At the PBEsol+SOC level, tetragonal TaCo3 (I4/mmm, no. 139) shows a mean density of states in a window of roughly ±0.2 eV centred on E_F of 1.115 states/eV per atom, a largest atomic spin magnetic moment of 0.894 μB and a maximum magnitude of the site-projected orbital moment of 0.054 μB.
According to N12, tetragonal NbNi2Si2 (I4/mmm, no. 139) has a mean density of states in a window of roughly ±0.2 eV centred on E_F of 0.518 states/eV per atom.
At the DFT (PBEsol) level, L12 TiAl3 (+1% uniaxial strain along [110], other dimensions held) shows a mean density of states in a window of roughly ±0.2 eV centred on E_F of 0.598 states/eV per atom, an average Fermi velocity of 5.162 10⁵ m/s, a strain-induced change in total energy of 0.835 meV/atom and a σ (uniaxial, tension positive) of 2.088 GPa.
At the rMS-RPBEl level, orthorhombic ZrTaGa (Imma, no. 74) shows a mean density of states in a window of roughly ±0.2 eV centred on E_F of 0.770 states/eV per atom.
According to optB88-vdW+SOC, tetragonal WPtRu (P4/nmm, no. 129) has a mean density of states in a window of roughly ±0.2 eV centred on E_F of 0.612 states/eV per atom.
At the hybrid DFT (HSE06) level, B3AlN3As (Amm2) (at 1.5 GPa) shows a mean density of states in a window of roughly ±0.2 eV centred on E_F of 0.072 states/eV per atom.
According to HISS, Nb3WB4 (Cm) has a mean density of states in a window of roughly ±0.2 eV centred on E_F of 0.206 states/eV per atom.
According to AM05, WNi3 (P63/mmc) (on the lattice of WIr3) (remark: doubtful) has a mean density of states in a window of roughly ±0.2 eV centred on E_F of 0.972 states/eV per atom.
According to r²SCAN+rVV10+SOC, Ta3Tl (P4/mmm) (at 4.5 GPa) has a mean density of states in a window of roughly ±0.2 eV centred on E_F of 0.489 states/eV per atom and an average Fermi velocity of 3.760 10⁵ m/s.
At the DFT (r2SCAN) level, tetragonal Zn2ScPd3 (P4/mmm, no. 123) shows a mean density of states in a window of roughly ±0.2 eV centred on E_F of 0.298 states/eV per atom, a polarization-averaged intraband plasma energy of 5.250 eV, a Drude ħω_p (ab-plane component) of 6.092 eV, a mean ρ_0 × λ over crystal directions of 14.29 10⁻¹⁶ Ω m² and a ρλ figure of merit for basal-plane transport of 10.95 10⁻¹⁶ Ω m².
At the AM05 level, YV2Ga2 (I4/mmm) shows a mean density of states in a window of roughly ±0.2 eV centred on E_F of 0.977 states/eV per atom.
According to DFT (r2SCAN), tetragonal La3Zn2Ga (P4/mmm, no. 123) (-1.5% biaxial strain in the (100) plane) has a mean density of states in a window of roughly ±0.2 eV centred on E_F of 1.029 states/eV per atom, a strain-induced change in total energy of 2.420 meV/atom and an average in-plane stress (tensile positive) of -0.979 GPa.
According to DFT (PBEsol), hexagonal AuPd (P-6m2, no. 187) (on the lattice of PtPd) has a mean density of states in a window of roughly ±0.2 eV centred on E_F of 0.563 states/eV per atom and an average Fermi velocity of 5.847 10⁵ m/s.
At the HISS+SOC level, tetragonal Rh2CuSn (P4/mmm, no. 123) shows a mean density of states in a window of roughly ±0.2 eV centred on E_F of 0.291 states/eV per atom and an average Fermi velocity of 5.351 10⁵ m/s.
According to DFT (LDA), rhombohedral Ta2V3Mn (R-3m, no. 166) (on the lattice of Zr2V3Mn) has a mean density of states in a window of roughly ±0.2 eV centred on E_F of 0.502 states/eV per atom.
At the vdW-DF-cx level, rhombohedral Ag4CaAs2 (R-3m, no. 166) shows a mean density of states in a window of roughly ±0.2 eV centred on E_F of 0.118 states/eV per atom.
At the DFT (PBEsol) level, orthorhombic HfZrTi2N4 (Cmmm, no. 65) shows a mean density of states in a window of roughly ±0.2 eV centred on E_F of 0.413 states/eV per atom, a polycrystalline shear modulus in the Voigt-Reuss-Hill approximation of 179.4 GPa, a VRH-averaged elastic modulus E of 443.7 GPa, a ν (Hill average) of 0.236, a v_L (polycrystal) of 7.931 km/s and a transverse sound velocity v_t of the polycrystalline aggregate of 4.660 km/s.
According to DFT (PBEsol), hexagonal Y3PdNiCuAl3 (P-6, no. 174) has a mean density of states in a window of roughly ±0.2 eV centred on E_F of 0.767 states/eV per atom, a polycrystalline shear modulus in the Voigt-Reuss-Hill approximation of 33.64 GPa, a VRH-averaged elastic modulus E of 90.46 GPa, a single-crystal elastic constant C11 of 134.3 GPa, a single-crystal elastic constant C12 of 62.42 GPa and a single-crystal elastic constant C13 of 90.92 GPa.
According to DFT (r2SCAN), tetragonal BaLu2Ag3 (P4/mmm, no. 123) has a mean density of states in a window of roughly ±0.2 eV centred on E_F of 0.579 states/eV per atom, a polarization-averaged intraband plasma energy of 4.558 eV, a Drude ħω_p (ab-plane component) of 5.244 eV, a c-axis Drude plasma frequency of 2.708 eV, a mean ρ_0 × λ over crystal directions of 14.52 10⁻¹⁶ Ω m² and a ρλ figure of merit for basal-plane transport of 11.50 10⁻¹⁶ Ω m².
At the sX-LDA level, rhombohedral CaSrF2 (R-3m, no. 166) shows a mean density of states in a window of roughly ±0.2 eV centred on E_F of 0.395 states/eV per atom and an average Fermi velocity of 2.874 10⁵ m/s.
At the PBEsol+SOC level, Ag2HgPbTe4 (I-42m) shows a mean density of states in a window of roughly ±0.2 eV centred on E_F of 0.246 states/eV per atom.
At the DFT (PBEsol) level, cubic PdGa (P213, no. 198) (on the lattice of PdAl) shows a mean density of states in a window of roughly ±0.2 eV centred on E_F of 0.263 states/eV per atom.
According to DFT (r2SCAN), hexagonal Hf3In3Al2 (P-62m, no. 189) has a mean density of states in a window of roughly ±0.2 eV centred on E_F of 0.501 states/eV per atom.
At the N12 level, BaCu3O4 (Cmmm) shows a mean density of states in a window of roughly ±0.2 eV centred on E_F of 0.323 states/eV per atom, a spin polarisation in the vicinity of the Fermi level of 2.62 % and a largest atomic spin magnetic moment of 0.207 μB.
At the r²SCAN+SOC level, tetragonal SrLa2Hg3 (P4/mmm, no. 123) (+4.5% shear strain between [100] and [001]) shows a mean density of states in a window of roughly ±0.2 eV centred on E_F of 0.913 states/eV per atom, a strain-induced change in total energy of 4.364 meV/atom and a shear stress component of 1.042 GPa.
According to vdW-DF2, orthorhombic TaW4Nb (Cmm2, no. 35) has a mean density of states in a window of roughly ±0.2 eV centred on E_F of 0.567 states/eV per atom.
At the rev-vdW-DF2 level, trigonal Zr2S3Te (P3m1, no. 156) shows a mean density of states in a window of roughly ±0.2 eV centred on E_F of 0.255 states/eV per atom.
At the DFT (LDA) level, orthorhombic TiCuB (Cmcm, no. 63) shows a mean density of states in a window of roughly ±0.2 eV centred on E_F of 0.345 states/eV per atom.
At the hybrid DFT (HSE06) level, tetragonal LaInN (P4/nmm, no. 129) (remark: doubtful) shows a mean density of states in a window of roughly ±0.2 eV centred on E_F of 0.732 states/eV per atom.
According to MS2, rock-salt ZrC (-1.5% biaxial strain in the (110) plane) has a mean density of states in a window of roughly ±0.2 eV centred on E_F of 0.140 states/eV per atom, a strain-induced change in total energy of 10.12 meV/atom and an average in-plane stress (tensile positive) of -8.163 GPa.
At the r²SCAN+SOC level, trigonal Ir2CuAl6 (P-3m1, no. 164) shows a mean density of states in a window of roughly ±0.2 eV centred on E_F of 0.400 states/eV per atom.
According to r²SCAN+SOC, MAX-phase V2GaC (+2.4% uniaxial strain along [11-20]) has a mean density of states in a window of roughly ±0.2 eV centred on E_F of 0.569 states/eV per atom, a strain-induced change in total energy of 5.978 meV/atom and a σ (uniaxial, tension positive) of 6.740 GPa.